Calculated properties

crystal & system & functional & remark & result \\
\hline
V_O + 2 H near the a-Al$_{2}$O$_{3}$/a-InGa$_{3}$Zn$_{2}$O$_{8}$ interface & 4.9 Å into the amorphous InGa3Zn2O8 from interface 1 & HISS & one site in one model; a lower structure may be missing; the passivant doesn't stay bonded at the defect; a nearby site is lower; a lower state of another sort isn't counted; includes a wider rearrangement of the stack; an unsure charge correction; not checked against measurements & total detachment energy of 2 H to free atoms, Fermi level at the valence band edge of amorphous InGa$_{3}$Zn$_{2}$O$_{8}$ 12.02 eV; −ΔE for the capture of 2 free H atoms, E$_{F}$ at midgap of a-InGa$_{3}$Zn$_{2}$O$_{8}$ 8.21 eV \\
V_O + 2 H near the a-Al$_{2}$O$_{3}$/a-InGaZn$_{4}$O$_{7}$ interface & 0.4 Å into the amorphous Al2O3 from interface 2 & r2SCAN & one site in one model; a nearby site is lower; a lower state of another sort isn't counted; includes a wider rearrangement of the stack; an unsure charge correction; a lower structure may be missing; not checked against measurements & total binding energy with respect to 2 isolated H atoms (positive = stable), with the charge state held at +2 4.83 eV \\
an O vacancy with added 2 H near the interface of amorphous SiO2 on amorphous InGaZnO4 (model 2) & 1.7 Å into the amorphous SiO2 from interface 1 & HISS & one site in one model; includes a wider rearrangement of the stack; the passivant doesn't stay bonded at the defect; its depth differs with its charge; not checked against measurements & total binding energy with respect to 2 isolated H atoms (positive = stable), with the charge state held at +2 5.84 eV \\
Ga vacancy with 2 added H near the amorphous HfO$_{2}$/amorphous InGa$_{3}$Zn$_{2}$O$_{8}$ interface & 3.0 Å into the amorphous InGa3Zn2O8 from interface 1 & r2SCAN & one site in one model; includes a wider rearrangement of the stack; the passivant doesn't stay bonded at the defect; an unsure charge correction; not checked against measurements & −ΔE for the capture of 2 free H atoms, E$_{F}$ at midgap of a-InGa$_{3}$Zn$_{2}$O$_{8}$ 8.28 eV \\